When Mo2PtC (P-3m1, #164) is calculated with WC, the D(E) averaged from about 0.4 eV below to about 0.4 eV above E_F is 0.717 states/eV per atom. When a neutral C vacancy (site 2 of 4) in Hf2Zr5C7 (R-3m) (42-atom cell) is calculated with HSEsol, the D(E) averaged from about 0.4 eV below to about 0.4 eV above E_F is 0.113 states/eV per atom. When Au-site Ni in V4AuC3 (P6_3/mmc, #194) (25% Ni doping) is calculated with LDA, the D(E) averaged from about 0.4 eV below to about 0.4 eV above E_F is 0.612 states/eV per atom. When neutral Cl on the N site in Sr2N2Cl (C2/c, #15) (30 atoms per supercell) is calculated with GGA-PBEsol, the D(E) averaged from about 0.4 eV below to about 0.4 eV above E_F is 0.304 states/eV per atom. When Au substituting for Pd in La3Pd2Ni7 (C2/m) (1 in 6) is calculated with GGA-PBEsol, the D(E) averaged from about 0.4 eV below to about 0.4 eV above E_F is 0.757 states/eV per atom. When Cr3MoFe16Rh4 (P-43m, #215) is calculated with GGA-PBEsol (remark: doubtful), the D(E) averaged from about 0.4 eV below to about 0.4 eV above E_F is 0.974 states/eV per atom, the spin polarization around the Fermi energy is 10.62 %, the largest atomic spin magnetic moment is 2.224 μ_B and the mixing enthalpy with respect to F-43m CrFe4Rh and F-43m MoFe4Rh is 0.206 meV per atom. We ran r²SCAN on the neutral Si vacancy (9-fold site) in Pt2NiSi4 (R-3m, #166) (28 atoms per supercell) and found that its D(E) averaged from about 0.4 eV below to about 0.4 eV above E_F is 0.339 states/eV per atom. When MoVS2Se2 (P-6m2, #187) is calculated with r2SCAN+D3(BJ), the D(E) averaged from about 0.4 eV below to about 0.4 eV above E_F is 0.302 states/eV per atom, the spin polarization around the Fermi energy is -25.36 % and the largest atomic spin magnetic moment is 1.040 μ_B. We ran MS-B86bl on ScO (P63/mmc) and found that its D(E) averaged from about 0.4 eV below to about 0.4 eV above E_F is 0.317 states/eV per atom. When Mn6Ga5 (P6_3/mmc, #194) is calculated with r²SCAN, the D(E) averaged from about 0.4 eV below to about 0.4 eV above E_F is 0.587 states/eV per atom, the spin polarization around the Fermi energy is -43.39 % and the largest atomic spin magnetic moment is 3.637 μ_B. When LaTa6Sn6 (P6/mmm, #191) is calculated with r²SCAN, the D(E) averaged from about 0.4 eV below to about 0.4 eV above E_F is 0.336 states/eV per atom. When Ti-site Ni (12-fold site) in Ti5Se4 (I4/m, #87) (sublattice concentration 1/15) is calculated with GGA-PBEsol, the D(E) averaged from about 0.4 eV below to about 0.4 eV above E_F is 0.733 states/eV per atom. We ran HSEsol on neutral Si on the Co site in LaIrCoSi2 (I-4m2, #119) (25 atoms per supercell) and found that its D(E) averaged from about 0.4 eV below to about 0.4 eV above E_F is 0.306 states/eV per atom. When Pd-site Co in PdZn7 (Fm-3m, #225) (sublattice concentration 1/4) is calculated with GGA-PBEsol (remark: doubtful), the D(E) averaged from about 0.4 eV below to about 0.4 eV above E_F is 0.254 states/eV per atom. When Sn substituting for In (site 1 of 4) in In4GaAlSb6 (C2) (25% Sn) is calculated with r²SCAN, the D(E) averaged from about 0.4 eV below to about 0.4 eV above E_F is 0.388 states/eV per atom. When Mo-site Ru in molybdenum monoboride (MoB) (C2/c, #15) (sublattice concentration 1/14) is calculated with r2SCAN-L, the D(E) averaged from about 0.4 eV below to about 0.4 eV above E_F is 0.452 states/eV per atom. When C-site N in LaRu2Zn2C (P4/mmm, #123) (sublattice concentration 1/4) is calculated with SOGGA, the D(E) averaged from about 0.4 eV below to about 0.4 eV above E_F is 0.479 states/eV per atom. We ran MGGAC on Cr-site Pb (site 1 of 2) in MnCr2GeTe6 (R3, #146) (sublattice concentration 1/6) and found that its D(E) averaged from about 0.4 eV below to about 0.4 eV above E_F is 0.324 states/eV per atom, its spin polarization around the Fermi energy is 46.02 %, its net spin magnetic moment per cell is 24.03 μ_B and its largest atomic spin magnetic moment is 3.882 μ_B. We ran GGA-PBEsol on a neutral Ni vacancy in Pd2Ni (I4/mmm) (27-atom cell) and found that its D(E) averaged from about 0.4 eV below to about 0.4 eV above E_F is 1.495 states/eV per atom, its spin polarization around the Fermi energy is -41.81 % and its largest atomic spin magnetic moment is 0.881 μ_B. When Te-site I (site 1 of 3) in Ta2Mo2Se5Te3 (P3m1, #156) (sublattice concentration 1/9) is calculated with rVV10, the D(E) averaged from about 0.4 eV below to about 0.4 eV above E_F is 0.398 states/eV per atom and the largest atomic spin magnetic moment is 0.000 μ_B. When WMoSTe3 (Pm, #6) is calculated with LDA, the D(E) averaged from about 0.4 eV below to about 0.4 eV above E_F is 0.343 states/eV per atom. When the neutral Se vacancy (6-fold site) in Sr3La3ScSe8 (R-3m, #166) (30 atoms per supercell) is calculated with WC, the D(E) averaged from about 0.4 eV below to about 0.4 eV above E_F is 0.424 states/eV per atom. We ran vdW-DF3-opt2 on the neutral Ge vacancy in Y3ZnGa3Ge2 (P31m, #157) (27 atoms per supercell) and found that its D(E) averaged from about 0.4 eV below to about 0.4 eV above E_F is 0.455 states/eV per atom. When Sn-site Cd in MoSn2 (I4/mcm, #140) (sublattice concentration 1/16) is calculated with GGA-PBEsol, the D(E) averaged from about 0.4 eV below to about 0.4 eV above E_F is 0.538 states/eV per atom.